| formula | space group | system | functional | ionization energy [eV] |
|---|---|---|---|---|
| AsCaZn | C2/m | (001) surface plane, 12.7 Å film | DFT (r2SCAN) | 3.25 |
| In2Po5 | - | sheet | DFT (r2SCAN) | 4.79 |